DFT results

The reaction MoCl5 → MoCl4* + Cl* (dissociative adsorption) on bare Cu(110) (1.08 nm² cell) was studied in r²SCAN+rVV10, where its Bader charge of the reacting Cu atom at the transition state equals 0.21 e, its Bader charge of the reacting Mo atom at the transition state equals 1.34 e and its Bader charge of the reacting Cl atom at the transition state equals -0.55 e. The reaction Ru(chd)(CO)3 → C9H7O3Ru* + H* (by C-H scission; Ru(chd)(CO)3 = tricarbonyl(1,3-cyclohexadiene)ruthenium) on Cu<sub>2</sub>O(100) with 5.6 bridging OH per 100 Å² (model for the native oxide on copper) (supercell area of 1.43 nm²) was studied in r²SCAN+rVV10, where its Bader charge of the reacting Cu atom at the transition state equals 0.62 e, its Bader charge of the reacting O atom at the transition state equals -1.18 e, its Bader charge of the reacting C atom at the transition state equals -0.36 e and its Bader charge of the reacting H atom at the transition state equals 0.43 e.